Calculated properties

| Crystal | Space group | Functional | Remark | Result |
|---|---|---|---|---|
| Tl2CuF4 | I4/mmm | r2SCAN+rVV10 | the magnetic order is undecided | largest atomic moment 0.74 μB; magnetisation 0.00 T; lead of parallel spins over the best other order -1 meV per magnetic atom |
| Eu2BeSi3 | Fmmm, no. 69 | DFT-r2SCAN | - | largest atomic moment 6.78 μB; magnetisation 1.37 T; size of the spin polarisation at Fermi level 41 %; lead of parallel spins over the best other order 6 meV per magnetic atom |
| BiBeCl5 | P-1, no. 2 | r2SCAN+rVV10 | - | formation energy -1.4 eV per atom |
| TiMoAl6 | P4/mmm, no. 123 | DFT-r2SCAN | - | density 4.19 g/cm³; energy above competing phases -1 meV/atom; cohesive energy 4.38 eV/atom; states at Fermi level 0.22 per eV per atom |
| Ba3ClF5 | P21/m | DFT-PBE | - | formation energy -3.7 eV per atom |
| Pd2As | Fm-3m, no. 225 | DFT-r2SCAN | - | net magnetic moment 0.0 μB per atom |
| CaSnSiO5 | C2/c | DD-r2SCANH with spin-orbit coupling | - | calculated band gap 7.1 eV |
| InSeI | P63mc, no. 186 | r2SCAN+rVV10 | - | calculated band gap 0.6 eV |